First-principles data

ωB97M-V/C-PCM//B3LYP-D4 gives the Si–Si bond-breaking reaction of F⁻ with SiF3-Si(SiH3)(GeH3)2, a cluster model for SiGe, in water (3 further explicit waters, etchant at 1 mol/L, associative path) (remark: this method missed its lab check) a free-energy difference at 25 °C (first intermediate, an adduct, minus separated reactants) of -28.5 kJ/mol, a G(TS2) − ΣG(isolated reactants) for the Si–O bond-forming step at 25 °C of -16.0 kJ/mol, a G(INT2, adduct) − G(separated reactants) at 25 °C of -18.6 kJ/mol, a Gibbs energy of the third transition state relative to the separated reactants (Si-Si breaks and H transfer, 25 °C) of 11.8 kJ/mol, a G_rel of intermediate 3 (bond cleaved, new substituent on the central atom, 25 °C, zero at isolated reactants) of -2.5 kJ/mol and a Gibbs free energy change from the separated reactants to the product complex at 25 °C of -121.0 kJ/mol.